Simulation summary

tetragonal Sc2InS4 (I4_1/amd) by WC => density of states within about 0.4 eV of the Fermi level 0.389 states/eV per atom
monoclinic K2N2F (010) surface (C2/m), 5.7 Å film by r2SCAN => density of states within about 0.2 eV of the Fermi level 0.492 states/eV per atom
LaY3Au4Ge4 (C2/m) by PET-OMAD-S (machine-learned potential) => elastic Debye temperature 249.8 K
Heusler FeCo2Ga, Cr replacing Fe (CrFe), 1 in 8 by PBEsol => lattice constant a 5.638 Å, mean distance from the doped site to its 8 nearest neighbours 2.452 Å, change in volume per atom 0.051 %
tetragonal ScRu4Sn3 (I4/mmm), As replacing Sn (AsSn) (site 2 of 2), 1 in 12 by HSE06 (remark: doubtful) => substitution energy 0.51 eV
cubic Nb2VMo (110) surface (Fm-3m), 6.7 Å film by r2SCAN => surface energy 2.56 J/m2
orthorhombic Pb5SnSe6 (Amm2), 2D form, 1 layer by LDA (remark: doubtful) => electron affinity 3.43 eV
tetragonal LaNiGe3 (I4mm), Sb replacing Ge (SbGe) (5-fold site), 1 in 15 by TM (remark: doubtful: it includes the strain energy of another functional's geometry) => substitution energy 0.68 eV
monoclinic CsCdInP2 (100) surface (C2/m), 20.5 Å film by rev-vdW-DF2 => electron affinity 3.17 eV
α-quartz SiO2 (P3221) by r2SCAN0 => computed widest gap near the Fermi level 8.824 eV, computed gap between filled and empty levels 8.824 eV [experiment: band gap 9.0 eV (quartz, approximate)]
TiTa2W2Mo4 (C2/m), (100) surface, 19.2 Å film by vdW-DF (remark: doubtful: it includes the strain energy of another functional's geometry) => surface energy 3.01 J/m2
orthorhombic Ba2Au3Ga4Ge (C222), Cd replacing Ga (CdGa) (site 2 of 3), 1 in 12 by r2SCAN => lattice constant a 6.554 Å, lattice constant b 6.621 Å, lattice constant c 10.60 Å, mean distance from the doped site to its 4 nearest neighbours 2.794 Å, change in volume per atom 1.058 %
tetragonal AgIn5 (P4/mmm), Mg replacing In (MgIn) (site 3 of 3), 1 in 20 by PBEsol => density of states within about 0.4 eV of the Fermi level 0.417 states/eV per atom
monoclinic La3NTeSe (P2_1/m) by optB88-vdW (remark: doubtful: it includes the strain energy of another functional's geometry) => formation energy -1.66 eV/atom
SiBiTe3, 2D form by rMS-RPBEl => ionization potential 5.30 eV
rhombohedral lithium metaniobate (R3c) by PBEsol => elastic constant C44 61.45 GPa, Poisson's ratio (Hill average) 0.258, longitudinal speed of sound in a polycrystal 6.633 km/s, transverse speed of sound in a polycrystal 3.789 km/s, elastic Debye temperature 572.4 K [experiment: C44 60 GPa (trigonal, 298 K), Poisson's ratio 0.25, longitudinal speed of sound 6.6 km/s (single crystal), transverse speed of sound 3.57 km/s, Debye temperature 560 K (hexagonal, single crystal)]